DFT results

gas-phase reaction MoI4 + H2O2 → Mo(OOH)I3 + HI / transition-state theory with Eckart tunneling on ωB97M-V//ωB97X-D3(BJ) (remark: this method missed its lab check on rates) / log10 of the ratio of reaction rate to collision rate at 100 °C in the high-pressure limit: -8.4 / log10 of the ratio of reaction rate to collision rate at 200 °C in the high-pressure limit: -7.6 / log10 of the ratio of reaction rate to collision rate at 300 °C in the high-pressure limit: -7.1 / log10 of the ratio of reaction rate to collision rate at 400 °C in the high-pressure limit: -6.7
reaction of Ru(cymene)(chd) with CH3 in the gas phase to form Ru(cyclo[C(C(CH3)2)CHCHC(CH3)CHCH])(chd) + CH4, chd: 1,3-cyclohexadiene, cymene: p-cymene / transition-state theory with Eckart tunneling on ωB97M-V//ωB97X-D3(BJ) (remark: not checked against measurements) / log10 of the ratio of reaction rate to collision rate at 100 °C in the high-pressure limit: -8.1 / log10 of the ratio of reaction rate to collision rate at 200 °C in the high-pressure limit: -7.4 / log10 of the ratio of reaction rate to collision rate at 300 °C in the high-pressure limit: -6.9 / log10 of the ratio of reaction rate to collision rate at 400 °C in the high-pressure limit: -6.4
gas-phase ligand exchange Rh(MeCp)(chd) + AlCl3 → Rh(chd)Cl + Al(MeCp)Cl2, chd: 1,3-cyclohexadiene / transition-state theory with Eckart tunneling on ωB97M-V//ωB97X-D3(BJ) (remark: not checked against measurements; in ωB97M-V at 300 °C it's limited by the products' separation, so only an upper bound; one step's saddle wasn't found in DFT; overstated, as the saddle lies below the reactants) / log10 of the ratio of reaction rate to collision rate at 100 °C in the high-pressure limit: -18.2 / log10 of the ratio of reaction rate to collision rate at 200 °C in the high-pressure limit: -14.2 / log10 of the ratio of reaction rate to collision rate at 300 °C in the high-pressure limit: -11.5 / log10 of the ratio of reaction rate to collision rate at 400 °C in the high-pressure limit: -9.7
gas-phase reaction MoCl5 + HBr → MoBrCl4 + HCl / transition-state theory with Eckart tunneling on ωB97M-V//ωB97X-D3(BJ) (remark: this method missed its lab check on rates) / log10 of the ratio of reaction rate to collision rate at 100 °C in the high-pressure limit: -7.7 / log10 of the ratio of reaction rate to collision rate at 200 °C in the high-pressure limit: -6.9 / log10 of the ratio of reaction rate to collision rate at 300 °C in the high-pressure limit: -6.4 / log10 of the ratio of reaction rate to collision rate at 400 °C in the high-pressure limit: -6.1
vapor-phase conversion of WH3Cl2 and AlH3 into WH4Cl and AlH2Cl by exchange of ligands / transition-state theory with Eckart tunneling on ωB97M-V//ωB97X-D3(BJ) (remark: not checked against measurements; in ωB97M-V at 300 °C it's limited by collisions, so only an upper bound; one step's saddle wasn't found in DFT; part of the path wasn't followed, so the barrier may be higher; overstated, as the saddle lies below the reactants; the pair may be trapped as a complex; strong spin-orbit coupling is left out) / log10 of the ratio of reaction rate to collision rate at 100 °C in the high-pressure limit: 0.0 / log10 of the ratio of reaction rate to collision rate at 200 °C in the high-pressure limit: 0.0 / log10 of the ratio of reaction rate to collision rate at 300 °C in the high-pressure limit: 0.0 / log10 of the ratio of reaction rate to collision rate at 400 °C in the high-pressure limit: 0.0
gas-phase protolysis TaH2(NH2)Cp2 + NH3 → TaH(NH2)2Cp2 + H2 / transition-state theory with Eckart tunneling on ωB97M-V//ωB97X-D3(BJ) (remark: this method missed its lab check on rates) / log10 of the ratio of reaction rate to collision rate at 100 °C in the high-pressure limit: -21.6 / log10 of the ratio of reaction rate to collision rate at 200 °C in the high-pressure limit: -17.9 / log10 of the ratio of reaction rate to collision rate at 300 °C in the high-pressure limit: -15.5 / log10 of the ratio of reaction rate to collision rate at 400 °C in the high-pressure limit: -13.7
gas-phase oxygen transfer Rh(hfac)(CO)2 + N2O → RhO(hfac)(CO)2 + N2, hfac: hexafluoroacetylacetonate / transition-state theory with Eckart tunneling on ωB97M-V//ωB97X-D3(BJ) (remark: this method missed its lab check on rates; needs a change of spin, so may be far slower; a path in another spin may be far faster; a far lower saddle may exist) / log_10(reactive collisions/total collisions) at 100 °C for the triplet path in the high-P limit: -34.0 / log_10(reactive collisions/total collisions) at 200 °C for the triplet path in the high-P limit: -27.6 / log_10(reactive collisions/total collisions) at 300 °C for the triplet path in the high-P limit: -23.4 / log_10(reactive collisions/total collisions) at 400 °C for the triplet path in the high-P limit: -20.4
gas-phase reaction Zn(C2H5)(OH) + H2O → Zn(OH)2 + C2H6 / transition-state theory with Eckart tunneling on ωB97M-V//ωB97X-D3(BJ) (remark: this method missed its lab check on rates) / log10 of the ratio of reaction rate to collision rate at 100 °C in the high-pressure limit: -16.2 / log10 of the ratio of reaction rate to collision rate at 200 °C in the high-pressure limit: -13.8 / log10 of the ratio of reaction rate to collision rate at 300 °C in the high-pressure limit: -12.2 / log10 of the ratio of reaction rate to collision rate at 400 °C in the high-pressure limit: -11.0
gas-phase reaction of IrCl(CO)2 with HCl giving the oxidative-addition product IrHCl2(CO)2 / transition-state theory with Eckart tunneling on ωB97M-V//ωB97X-D3(BJ) (remark: this method missed its lab check on rates; overstated, as the saddle lies below the reactants; may be far slower at low pressure) / log10 of the ratio of reaction rate to collision rate at 100 °C in the high-pressure limit: -0.7 / log10 of the ratio of reaction rate to collision rate at 200 °C in the high-pressure limit: -1.3 / log10 of the ratio of reaction rate to collision rate at 300 °C in the high-pressure limit: -1.7 / log10 of the ratio of reaction rate to collision rate at 400 °C in the high-pressure limit: -2.0
the gas-phase ligand exchange Ir(CH2CHCH2)(CO)3 + SiH3N(CH3)2 → Ir(N(CH3)2)(CO)3 + SiH3CH2CHCH2 / transition-state theory with Eckart tunneling on ωB97M-V//ωB97X-D3(BJ) (remark: not checked against measurements; a far lower saddle may exist) / log10 of the ratio of reaction rate to collision rate at 100 °C in the high-pressure limit: -25.1 / log10 of the ratio of reaction rate to collision rate at 200 °C in the high-pressure limit: -21.4 / log10 of the ratio of reaction rate to collision rate at 300 °C in the high-pressure limit: -19.0 / log10 of the ratio of reaction rate to collision rate at 400 °C in the high-pressure limit: -17.3
protolysis MoOCl3 + (CH3)3CNH2 → MoO((CH3)3CNH)Cl2 + HCl (gas phase) / transition-state theory with Eckart tunneling on ωB97M-V//ωB97X-D3(BJ) (remark: this method missed its lab check on rates; the pair may be trapped as a complex) / log10 of the ratio of reaction rate to collision rate at 100 °C in the high-pressure limit: -9.5 / log10 of the ratio of reaction rate to collision rate at 200 °C in the high-pressure limit: -8.9 / log10 of the ratio of reaction rate to collision rate at 300 °C in the high-pressure limit: -8.4 / log10 of the ratio of reaction rate to collision rate at 400 °C in the high-pressure limit: -8.1
the gas-phase silylation MoH2(EtCp)2 + SiH4 → MoH(EtCp)2(SiH3) + H2 / transition-state theory with Eckart tunneling on ωB97M-V//ωB97X-D3(BJ) (remark: not checked against measurements) / log10 of the ratio of reaction rate to collision rate at 100 °C in the high-pressure limit: -33.4 / log10 of the ratio of reaction rate to collision rate at 200 °C in the high-pressure limit: -27.5 / log10 of the ratio of reaction rate to collision rate at 300 °C in the high-pressure limit: -23.5 / log10 of the ratio of reaction rate to collision rate at 400 °C in the high-pressure limit: -20.7
gas-phase silylation reaction MoOCl3 + Si2Cl6 → MoO(SiCl3)Cl2 + SiCl4 / transition-state theory with Eckart tunneling on ωB97M-V//ωB97X-D3(BJ) (remark: not checked against measurements) / log10 of the ratio of reaction rate to collision rate at 100 °C in the high-pressure limit: -31.0 / log10 of the ratio of reaction rate to collision rate at 200 °C in the high-pressure limit: -25.9 / log10 of the ratio of reaction rate to collision rate at 300 °C in the high-pressure limit: -22.6 / log10 of the ratio of reaction rate to collision rate at 400 °C in the high-pressure limit: -20.2
gas-phase reaction BBr3 + CH3CH2OH → BBr2OCH2CH3 + HBr / transition-state theory with Eckart tunneling on ωB97M-V//ωB97X-D3(BJ) (remark: this method missed its lab check on rates) / log10 of the ratio of reaction rate to collision rate at 100 °C in the high-pressure limit: -5.7 / log10 of the ratio of reaction rate to collision rate at 200 °C in the high-pressure limit: -5.7 / log10 of the ratio of reaction rate to collision rate at 300 °C in the high-pressure limit: -5.6 / log10 of the ratio of reaction rate to collision rate at 400 °C in the high-pressure limit: -5.6
the gas-phase protolysis Zr(CH3O)2Cl2 + CH3OH → Zr(CH3O)3Cl + HCl / transition-state theory with Eckart tunneling on ωB97M-V//ωB97X-D3(BJ) (remark: this method missed its lab check on rates) / log10 of the ratio of reaction rate to collision rate at 100 °C in the high-pressure limit: -6.9 / log10 of the ratio of reaction rate to collision rate at 200 °C in the high-pressure limit: -6.6 / log10 of the ratio of reaction rate to collision rate at 300 °C in the high-pressure limit: -6.4 / log10 of the ratio of reaction rate to collision rate at 400 °C in the high-pressure limit: -6.2
gas-phase reaction Ta(NH2)2I3 + NH3 → Ta(NH2)3I2 + HI / transition-state theory with Eckart tunneling on ωB97M-V//ωB97X-D3(BJ) (remark: this method missed its lab check on rates) / log10 of the ratio of reaction rate to collision rate at 100 °C in the high-pressure limit: -7.8 / log10 of the ratio of reaction rate to collision rate at 200 °C in the high-pressure limit: -7.1 / log10 of the ratio of reaction rate to collision rate at 300 °C in the high-pressure limit: -6.6 / log10 of the ratio of reaction rate to collision rate at 400 °C in the high-pressure limit: -6.3